{"formula": "O vacancy with added Se near the amorphous SiO2/amorphous InGaZnO4 interface (model 2)", "case": "1.2 Å deep in a-InGaZnO4, measured from interface 1", "xc": "HSE06", "remark": "one site in one model; not checked against measurements", "detachment energy of selenium as a free atom, with the charge state staying at 0 [eV]": 3.72}